According to rev-vdW-DF2//r²SCAN+rVV10, the reaction AlMe2(OiPr) → AlMe(OiPr)* + Me* (AlMe2(OiPr) = isopropoxodimethylaluminium) at a full inhibitor layer of acetic acid (bound by AcOH → C2H3O2* + ½ H2; 6.7 per nm²), less one molecule per cell, on bare copper(111) (1.48 nm² cell) (remark: not checked against measurements; the inhibitors move aside, over an unknown barrier) has a final-state energy with products adsorbed, relative to reactants at infinite separation of -1.79 eV.
At the LAK on r²SCAN geometries level, an O atom (bonded to 4 In; 3.00 Å from the defect) at an O vacancy holding one H (charge +1; as H on metal; the missing O was bonded to 3 In; nearest metals In at 2.1 Å, In at 2.2 Å, In at 2.3 Å, In at 3.5 Å and In at 3.8 Å) in amorphous indium gallium zinc oxide with an atomic ratio of In:Ga:Zn = 10:1:1 (remark: such values missed their lab check; a learned potential made the glass) shows a ¹⁷O quadrupolar coupling constant C_Q of 1.72 MHz.